Within DFT (PBEsol), NaBiHf2O6 (R3) (+2% uniaxial strain along [11-20]) is found to have a strain energy of 3.075 meV atom⁻¹ and a uniaxial stress (tension positive) of 3.743 GPa. Within MS-PBEl, triclinic AlPS$_3$Se (P1) ((001) plane strained biaxially by +1.6%) is found to have a strain energy of 0.789 meV atom⁻¹ and an average of the two in-plane principal stresses (tension taken as positive) of 0.363 GPa. GaAlN2 (R-3m) (+0.75% uniaxial strain along [0001]) was studied in DFT (PBEsol), where its strain energy equals 0.772 meV atom⁻¹ and its uniaxial stress (tension positive) equals 4.262 GPa. Within MS0, cuprite (Cu$_2$O) (-1.5% uniaxial deformation along [110]) is found to have a strain energy of 0.467 meV atom⁻¹ and a uniaxial stress (tension positive) of -0.534 GPa.